Calculated properties

According to MACE-MPA-0 (machine-learned potential), Fe₃Zn [No. 187] has a c11 of 91.72 GPa, a c12 of 159.5 GPa, a c13 of 48.33 GPa, a c33 of 200.4 GPa and a c44 of 25.16 GPa.